Within HSE, Al3ZnTi3Si2 (P-62m) (remark: doubtful: it includes the strain energy of another functional's geometry) is found to have an E_f of -0.40 eV per atom.
Within SG4, Cs2SeF4Cl2 (I4/m) (remark: doubtful: it includes the strain energy of another functional's geometry) is found to have an E_f of -1.89 eV per atom.
Y4P3Se (I4/mmm) was studied in GAM, where its E_f equals -1.15 eV per atom.
Within optPBE-vdW, SnZnAu2Te4 (I-4) is found to have an E_f of -0.15 eV per atom.
Within r²SCAN, FeSi-type cobalt monosilicide is found to have an E_f of -0.51 eV per atom. In experiments on it, the formation enthalpy is -100 kJ/mol, or -0.52 eV/atom (298 K).
Within r²SCAN+SOC, SrZn5 (P6/mmm) is found to have an E_f of -0.23 eV per atom.
TiZr2Pb3O9 (P3m1) was studied in GGA-PBEsol, where its E_f equals -2.47 eV per atom.
Within TM, Sc2InYN4 (Cmmm) is found to have an E_f of -1.38 eV per atom.